Simulation summary

Task: estimate the HSEsol result for a vacancy of B next to interstitial H in cubic BAs (space group F-43m) (in its lowest form at each charge) (remark: not checked against measurements).
Answer: relaxation volume ΔV$_{rel}$ of the 0 charge state 2.9 Å^3, dE_f/dε for biaxial strain in the (001) plane, tension positive, q = 0 -41 meV/%, rate of change of the formation energy with uniaxial-stress tensile strain along [110], q = 0, lowest value over orientations -49 meV/% and strain sensitivity of the defect formation energy under [110] uniaxial tensile stress, signed maximum over orientations (q = 0) 9 meV/%

Q: What does DD-r²SCAN give for a nearest-neighbor H$_{i}$–H$_{i}$ pair in monoclinic ZrHfO$_4$ (space group Pc, monoclinic) (ordered alloy, ground-state structure in each charge state) (remark: the pair may not be bound; not checked against measurements)?
A: The charge-state +2 relaxation volume, Fermi level pinned to the valence band edge is 3.9 Å^3, the relaxation volume in charge state +2 with the Fermi level at the conduction band minimum is 8.3 Å^3, the change in formation energy per unit tensile biaxial strain in the (001) plane for charge state +2 with the Fermi level at the valence band maximum is -76 meV/% and the slope of defect formation energy vs. tensile strain, uniaxial stress along [100], charge +2, Fermi level at the valence band edge is -75 meV/%.